Compound; Space group; Functional; ⟨d⟩ from the Zn site to its 4 NNs [Å]
ZnAgGaTe3; Cm; DFT (r2SCAN); 2.649
Ag2ZnSnS3Se; Cm; DFT (r2SCAN); 2.384
ZnCd3S2Te2; Cm; DFT (r2SCAN); 2.480
Cu2ZnGeSe3Te; Cm; DFT (r2SCAN); 2.527